Computed values

| Crystal | System | Functional | Remark | Result |
|---|---|---|---|---|
| non-crystalline In-Ga oxide of metal composition In:Ga = 2:1 | O atom (bonded to 1 In and 3 Ga; to 1 In and 2 Ga without the defect; 2.85 Å from the defect) at interstitial H (charge -1; as H on metal; nearest metals Ga at 1.5 Å, In at 2.5 Å, Ga at 2.6 Å, Ga at 3.1 Å and In at 3.4 Å) | r2SCAN | such values missed their lab check; a learned potential made the glass; usually not the lowest form at this charge; includes a lasting rearrangement of the glass | nuclear quadrupole coupling constant C_Q of ¹⁷O 3.81 MHz; electric field gradient asymmetry parameter 0.64 |
| amorphous In-Zn oxide (In:Zn = 1:2) | O atom (bonded to 2 In and 2 Zn; 3.95 Å from the defect) at an O vacancy (charge +2; the missing O was bonded to 1 In and 3 Zn; nearest metals Zn at 1.6 Å, Zn at 2.2 Å, Zn at 2.2 Å, In at 3.2 Å and In at 3.3 Å) | HSE06 on r2SCAN geometries | such values missed their lab check; a learned potential made the glass; includes a lasting rearrangement of the glass | nuclear quadrupole coupling constant C_Q of ¹⁷O -1.79 MHz |